Computed values

[binary-encounter-Bethe (BEB) theory on Hartree-Fock orbitals with an ωB97M-V threshold] gaseous HfCpF3, name: (cyclopentadienyl)trifluorohafnium (remark: not checked against measurements; Hartree-Fock's electronic state may differ from DFT's): total cross section for ionization by electron impact at 10 eV = 0.0333 Å², total cross section for ionization by electron impact at 12 eV = 0.598 Å², total cross section for ionization by electron impact at 15 eV = 1.38 Å², total cross section for ionization by electron impact at 20 eV = 3.80 Å², total cross section for ionization by electron impact at 30 eV = 8.69 Å², total cross section for ionization by electron impact at 50 eV = 13.5 Å²